Computed values

formula; system; functional; remark; log10 of the uptake-rate selectivity for bare Ge over SiO2 at 400 °C; log10 of the uptake-rate selectivity for bare Ge over SiO2 at 500 °C
adsorbate-free Ge(100) with dimers buckled in a p(2×2) pattern relative to a-SiO2 (OH coverage 4.1 nm⁻²); initial uptake of Ge2H6 with no inhibitor, precursor gas at 10 Pa; transition-state theory on r²SCAN+rVV10 (no better than guessing on published processes); "this method missed its lab check on sticking probabilities; first steps on ideal surfaces, not a film's selectivity; one patch of a glass that a learned potential made; the slab has a lower form; this approach missed its lab check on selectivity; uptake on bare Ge is rough"; 9.5; 8.2